First-principles data

PET-MAD-S 1.6+D3(BJ) (machine-learned potential) run on LiBaTeF (P4/nmm, No. 129) finished: elastic constant C44 = 31.31 GPa, Poisson's ratio (Hill average) = 0.236, longitudinal speed of sound in a polycrystal = 3.857 km/s, transverse speed of sound in a polycrystal = 2.267 km/s, elastic Debye temperature = 258.6 K
MACE-MPA-0 (machine-learned potential) run on Ta2Re4W (C2/m, No. 12) finished: shear modulus (Hill average) = 125.0 GPa, Young's modulus (Hill average) = 334.5 GPa, Poisson's ratio (Hill average) = 0.337, longitudinal speed of sound in a polycrystal = 5.141 km/s, transverse speed of sound in a polycrystal = 2.547 km/s, elastic Debye temperature = 338.6 K